First-principles data

## SiClN(CH3)2(ads) → N(CH3)2(ads) + SiCl(ads) on NbSi2(10-12) with Si termination
rev-vdW-DF2 results
transition-state N–Si bond length for the bond being broken: 2.69 Å
TS imaginary mode frequency with a frozen slab (absolute value): 137 cm-1
net atomic Bader charges summed over the adsorbate in the transition state: -0.90 e
zero-point energy correction to the forward activation energy: -0.05 eV

## alpha-quartz SiO2 [P3221], Ge on Si's site next to a vacancy of O, charge +2
r2SCAN meta-GGA results
remark: such values missed their lab check; an unsure alignment
O 1s binding energy shift relative to defect-free bulk in the initial-state approximation (single atom 2.3 Å from the defect centre): 1.82 eV
Si 2p binding energy shift relative to defect-free bulk in the initial-state approximation (single atom 2.3 Å from the defect centre): 2.35 eV
O 1s binding energy shift relative to defect-free bulk in the initial-state approximation (single atom 2.4 Å from the defect centre): 1.90 eV
O 1s binding energy shift relative to defect-free bulk in the initial-state approximation (single atom 2.5 Å from the defect centre): 1.88 eV
O 1s binding energy shift relative to defect-free bulk in the initial-state approximation (single atom 2.7 Å from the defect centre): 3.06 eV
O 1s binding energy shift relative to defect-free bulk in the initial-state approximation (single atom 3.1 Å from the defect centre): 2.84 eV

## gas-phase reaction HfCp2Cl2 + cyclo[NHSiH2NHSiH2] → Hf(NHSiH2NHSiH2Cl)Cp2Cl, second reactant: a molecular model of a silazane ring of two Si; surface modeled: silicon nitride
PBE0-D3(BJ)//ωB97X-D3(BJ) results
remark: not checked against measurements; a structure keeps a stray imaginary mode
reaction enthalpy ΔHr (298 K): -63.1 kJ/mol

## F in place of one Si atom 3.1 Å below the Si-terminated C54-TiSi2(111) surface, axes a < b < c
rev-vdW-DF2 results
remark: this method missed its lab check on pure metals; the clean surface is partly reconstructed
energy to replace one silicon atom with fluorine, referred to gaseous HF less half a molecule of H2 and to solid silicon: 1.46 eV
segregation energy ΔE_seg referenced to a like site 4.4 Å beneath the surface (negative values favour this site): -0.43 eV

## a 6-atom Cu cluster on bare MgO(100), lowest flat-lying form
r2SCAN+rVV10 results
remark: the flat form isn't level
minimum Cu–Cu distance within the cluster: 2.31 Å
closest contact with a surface O atom: 1.99 Å
net Bader charge of the cluster: -0.36 e
μ_spin(cluster), Hirshfeld: 0.0 Bohr magnetons
cluster–support adhesion energy, E_adh (gas-phase cluster fixed in the adsorbed geometry as reference, positive for binding): 3.27 eV

## nickel cluster containing 4 atoms, supported on copper(111), unreacted with the surface
r2SCAN+rVV10 results
remark: this method missed its lab check
energy of the heaped or upright form less the flat-lying form: 0.42 eV

## *CHCHCHCHCCH + *O → *CHCCHCHCCH + *OH on Mo(111)
harmonic transition-state theory on RPBE//rev-vdW-DF2 results
log10 of the forward reaction rate per site in s⁻¹ at unit coverages and 200 °C: 0.3
log10 of the forward reaction rate per site in s⁻¹ at unit coverages and 300 °C: 2.5
log10 of the forward reaction rate per site in s⁻¹ at unit coverages and 400 °C: 4.1
log10 of the reverse rate constant in s⁻¹ at 300 °C, per site at unit coverages: -1.7

## NH2/NH-terminated amorphous Si3N4 (4.3 NH2/nm², 4.3 NH/nm²), dichlorobis(cyclopentadienyl)hafnium adsorbed on a full inhibitor layer of acetic acid (bound by AcOH + NH2* → C2H3O2* + NH3; 4.3 per nm²), supercell area of 1.16 nm²
ωB97M-V//r2SCAN+rVV10 results
remark: not checked against measurements; one patch of a glass that a learned potential made; the slab has a lower form
adsorption energy of the intact molecule, negative when bound: -1.08 eV

## 2H-tungsten diselenide [No. 194], rhodium-for-tungsten substitution
HSE06 hybrid DFT results
shortest Rh–Se bond length, q = +1: 2.44 Å
displacement of Rh from the lattice site in charge state +1: 0.26 Å
shortest Rh–Se bond length, q = 0: 2.44 Å
displacement of Rh from the lattice site in charge state 0: 0.26 Å
shortest Rh–Se bond length, q = -1: 2.38 Å
displacement of Rh from the lattice site in charge state -1: 0.61 Å

## amorphous InGaZnO4, O atom (bonded to 2 In and 2 Ga at 1.87 to 2.26 Å), quenched, defect-free, sample ID 8
r2SCAN meta-GGA results
remark: such values missed their lab check; a learned potential made the glass
¹⁷O quadrupolar coupling constant C_Q: 1.74 MHz
EFG tensor asymmetry: 0.77

## aqueous cleavage of the In-O bond of In(OH)2(H2O)-OSn(OH)3 (a cluster model of an oxide of In, Ga, Zn or Sn, such as IGZO or ITO) by acid hydrolysis with H3O⁺, 3 additional explicit water molecules, 1 M etchant, hydrolysis
ωB97M-V/C-PCM//B3LYP-D4 results
remark: this method missed its lab check; includes the metal's uptake of water; the metal may hold too few waters; forms with a further bridge, which can be much lower, were left out
Gibbs free energy of association of the separated reactants into the reactant complex at 25 °C: -130.4 kJ/mol
Gibbs energy of the activated complex for indium–oxygen bond rupture minus that of the isolated reactants at 25 °C: -61.9 kJ/mol
G(product complex) − G(separated reactants) at 25 °C: -64.9 kJ/mol

## product complex for the gas-phase ligand-exchange reaction Al(CH3)2Cl + SiCl4 → Al(CH3)Cl2 + SiCl3CH3, spin-zero state
ωB97M-V//ωB97X-D3(BJ) results
remark: not checked against measurements
298 K enthalpy referenced to the isolated reactants: -124.1 kJ/mol

## an isolated pair of neutral N and Ne atoms, lowest electronic state found
scalar-relativistic r2SCAN results
E(next) − E(lowest) for the electron configurations found at R = 0.7 Å: 0.09 eV
E(next) − E(lowest) for the electron configurations found at R = 1.4 Å: 0.96 eV
E(next) − E(lowest) for the electron configurations found at R = 1.5 Å: 0.16 eV

## the reaction SiCl2I* → SiClI* + Cl* on Ni/Si-terminated NiSi(111)
rev-vdW-DF2 results
transition-state Cl–Si bond length for the bond being broken: 2.86 Å
TS imaginary mode frequency with a frozen slab (absolute value): 44 cm-1
net atomic Bader charges summed over the adsorbate in the transition state: -0.45 e
zero-point energy correction to the forward activation energy: -0.01 eV

## gas-phase reaction Ag(hfac)(thf) → Ag(hfac) + THF, hfac: hexafluoroacetylacetonato, thf: tetrahydrofuran
a collision-limit estimate on PBE0-D3(BJ) results
remark: not checked against measurements
maximum possible log10 k∞ at 200 °C, k∞ in s⁻¹: 10.2
maximum possible log10 k∞ at 300 °C, k∞ in s⁻¹: 11.7
maximum possible log10 k∞ at 400 °C, k∞ in s⁻¹: 12.8

## anatase titanium dioxide [No. 141], fluorine-for-oxygen substitution, Δμi = 0 for all elements, relative to the elemental phases
rev-vdW-DF2 with HSE06 band edges results
remark: not checked against measurements
E_form (EF at midgap): -1.85 eV
energetically most favorable charge state, Fermi level halfway between VBM and CBM: 1 e

## monoclinic (P21/c) HfO2 with Zr on 50% of the cation sites, with the dopants filling adjacent cation planes in turn, normal to the polar phase's c axis, stress-free, Hf16Zr16O64 cell
HSE06 hybrid DFT results
remark: not checked against measurements
average ion-clamped dielectric constant ε∞: 4.39

## single Al atom on freestanding 1H-WS2 monolayer with two adjacent S vacancies in the top S layer
HSE06+rVV10 on r2SCAN+rVV10 geometries results
remark: the same calculation in r2SCAN+rVV10 missed its lab check
E_sheet + E_free atom − E_sheet+atom at the most stable site: 2.83 eV
saddle-point energy for passing through, measured from the free-atom limit: 0.49 eV
ΔE at the most stable site, relative to an adatom on the defect-free sheet: -1.67 eV
energy of the penetration transition state referenced to the adatom on the pristine sheet: 1.65 eV

## amorphous In2O3, O atom (neighbours In at 2.11 Å (which has 5 O), In at 2.15 Å (5 O), In at 2.27 Å (6 O), In at 2.36 Å (6 O)), quenched sample no. 1, free of defects, convolved with a 1 eV broadening function, energies calibrated on the observed peak of ZnO
r2SCAN with a full core hole results
remark: not checked against measurements; a learned potential made the glass
σ_peak (O K-edge absorption, 1st of 3 peaks): 1.00 Mb
O K-edge XAS intensity at the top of peak 2 of 3 (as a cross section): 0.86 Mb
O K-edge XAS peak height (absolute cross section, 3rd of 3 peaks): 0.41 Mb

## gas-phase ion-pair formation e⁻ + InMeBr → InBr⁺ + CH3⁻ + e⁻
B2GP-PLYP-D3(BJ)//ωB97X-D3(BJ) results
remark: not checked against measurements
thermochemical threshold at 0 K: 9.79 eV

## wurtzite beryllium oxide, germanium-for-beryllium substitution, charge state +2, free-carrier scattering neglected, defect concentration 1 × 10²⁰ cm⁻³
HSE06 (partly with r2SCAN force constants) + T-matrix and Boltzmann transport results
remark: the same calculation in r2SCAN missed its lab check on dopants that give free carriers; the defect's scattering is probably a little low
mean phonon-defect scattering rate τ⁻¹ at 3 THz from the force-constant perturbation VK alone: 0.31 ns⁻¹
mean phonon-defect scattering rate τ⁻¹ at 4 THz from the force-constant perturbation VK alone: 1.1 ns⁻¹
mean phonon-defect scattering rate τ⁻¹ at 6 THz from the force-constant perturbation VK alone: 6.6 ns⁻¹
mean phonon-defect scattering rate τ⁻¹ at 8 THz from the force-constant perturbation VK alone: 30 ns⁻¹
mean phonon-defect scattering rate τ⁻¹ at 12 THz from the force-constant perturbation VK alone: 66 ns⁻¹
mean phonon-defect scattering rate τ⁻¹ at 16 THz from the force-constant perturbation VK alone: 120 ns⁻¹

## the gas-phase reaction ZnH(OH) → Zn + H2O
ωB97M-V//PBE0-D3(BJ) results
remark: not checked against measurements; the program warned about an electronic state
one-step activation enthalpy at 298 K: 282.3 kJ/mol
one-step activation free energy at 298 K and 1 bar: 278 kJ/mol
one-step activation free energy at 500 K and 1 bar: 275 kJ/mol
one-step activation free energy at 700 K and 1 bar: 272 kJ/mol

## thermal ALD of CoSi on Co/Si-terminated CoSi(100) from Co(CO)3(NO), then SiHCl3, then H2, doses: 10 Pa for 2 s then 100 Pa for 10 s then 100 Pa for 10 s, with 5 s purges
a mean-field microkinetic model on r2SCAN+rVV10//rev-vdW-DF2 (worse than guessing on published processes) results
remark: this model missed its lab check; growth from the precursor alone may be false; the model has no sink for the precursor's carbon, so any that stays limits growth; saturation is unsure, as dense layers rebuild the surface; the slab's lower magnetic state isn't used; self-limited growth, off the film's composition, with solid SiO2 favoured
net Co deposition per ALD cycle at 200 °C: 4.2 atoms/nm²
net Si deposition per ALD cycle at 200 °C: 1.9 atoms/nm²

## (100)-oriented Si0.5Ge0.5 in the 2×1 dimer reconstruction with one chemisorbed H at every dimer atom, Cl atom (in Cl2Si; bonded to Si; one of 2 alike) of reacted SiCl2 (inserted into a surface Ge-Si bond), adsorbate coverage of 0.82 per nm²
r2SCAN ΔSCF on r2SCAN+rVV10 geometries results
remark: not checked against measurements; one random arrangement of the alloy; other products may be lower
ΔBE(Cl 2p3/2) vs. Cl bonded to Si in SiCl2(g): -2.04 eV
Cl 2p3/2 initial-state shift vs. Si-bound Cl in SiCl2(g): -0.26 eV
core-hole screening part of the Cl 2p3/2 CLS relative to Cl bonded to Si in an isolated SiCl2 molecule: -1.78 eV